1. VNi2Zn in P4/mmm: WC density of states within about 0.2 eV of the Fermi energy 0.635 states/eV per atom, Fermi-surface average of vF 3.871 10⁵ m/s
2. CaYIr2Ga in Imm2, +3% shear strain between [001] and [100]: PET-MAD-S 1.6 (machine-learned potential) (remark: without LO-TO splitting) highest Γ-point phonon frequency 231 cm^-1